DFT results

compound & symmetry & case & theory & remark & energy referenced to the calculation started from parallel spins [meV per Fe atom] \\
\hline
orthorhombic FeVAs2 & Pmc2_1 & ++−− spin pattern & hybrid DFT (HSE06) & doubtful & 4.519 \\
hcp iron & - & spins 120° spiral & WC & doubtful: it includes the strain energy of another functional's geometry & 0.004 \\
FePtPd$_3$Ir$_3$ & No. 25 & spins up-up-down & DFT (r2SCAN) & doubtful & -8.088 \\
FeIr$_6$Al & No. 123 & spins up-up-down & vdW-DF-cx & doubtful & -13.61 \\
TaFe & No. 221 & spins up-up-down-down & WC & doubtful & 63.81 \\
FePb & No. 191 & spins up-up-down & DFT (r2SCAN) & doubtful & 255.8 \\
FeBi$_2$ & No. 140 & spins 90° spiral & DFT-PBEsol & doubtful & 120.8 \\
monoclinic FeBaSeO6 & C2 & magnetic ordering: 90° spiral & LDA+U & doubtful & 51.32 \\
Fe$_4$Ge & No. 87 & spins up-up-down & DFT (r2SCAN) & doubtful & 364.6 \\
PdFeCl$_4$ & No. 82 & spins up-down-up-down & DFT-PBEsol & doubtful & 57.35 \\
V$_3$Ru$_2$Fe$_2$ & No. 12 & spins 120° spiral & rVV10 & doubtful & 89.20 \\
FeNi$_2$Se$_4$ & No. 12 & spins 120° spiral & DFT (LDA) & doubtful: it includes the strain energy of another functional's geometry & 1.160 \\
Sc$_2$Fe$_3$Ir & No. 166 & spins up-up-down & DFT (r2SCAN) & doubtful & 278.4 \\
FeNbGe$_2$ & No. 59 & spins up-up-down-down & DFT-PBEsol & doubtful & 116.2 \\
LaFeO3 & R-3c & spins up-up-down-down & DFT (r2SCAN) & doubtful & -188.6 \\
Fe$_2$RuNi$_2$Cu & No. 5 & spins up-up-down & hybrid DFT (HSE06) & doubtful & 151.0 \\
dibarium ferrite & No. 123 & spins 90° spiral & hybrid DFT (HSE06) & doubtful & -109.7 \\
TiFe$_4$Ir & No. 216 & spins up-up-down-down & r2SCAN+SOC & doubtful & 314.7 \\
NaFeH$_3$ & No. 194 & spins up-down-up-down & AM05 & doubtful & 138.5 \\
RuFe2AlC & P4/mmm & spins up-up-down & WC & doubtful & -0.408 \\
FePdSb & No. 129 & spins up-down-up-down & hybrid DFT (HSE06) & doubtful & 246.6 \\
MgFe$_3$O$_4$ & No. 221 & spins up-up-down & DFT-PBEsol & doubtful & 176.5 \\
SrMoFeP$_2$ & No. 119 & spins up-up-down & hybrid DFT (HSE06) & doubtful & 10.11 \\
FeAg2ZnO4 & P2/m & spins up-up-down & DFT (r2SCAN) & doubtful & 80.79 \\
TiFe$_2$In & No. 123 & spins up-up-down-down & DFT (r2SCAN) & doubtful & 76.57 \\
Fe$_2$NiZnC & No. 123 & spins up-up-down & DFT (r2SCAN) & doubtful & -9.816 \\
Cu$_2$FeSiS$_4$ & No. 31 & spins up-up-down-down & PBEsol+U & doubtful & -11.52 \\
Fe2Pt & Fd-3m & spins up-up-down-down & DFT (r2SCAN) & doubtful & 486.4 \\
Fe$_2$TlTe$_3$ & No. 63 & spins up-up-down-down & MS0 & doubtful & -6.388 \\
FePd$_3$B$_4$ & No. 25 & spins up-up-down & DFT (LDA) & doubtful & -2.571 \\
Ba$_2$ScFeO$_6$ & No. 123 & spins 120° spiral & DFT-PBEsol & doubtful & 85.47 \\
D019 Fe$_3$Ga & No. 194 & spins up-up-down & hybrid DFT (HSE06) & doubtful & 350.5 \\